Simulation summary

r2SCAN+rVV10 gives PdSnTe3 in P2_1/m an optical absorption per unit volume of a small spherical particle in water between 400 and 700 nm of 19 μm²/μm³ and an optical absorption per unit volume of a small spherical particle in water between 700 and 1350 nm of 4.8 μm²/μm³.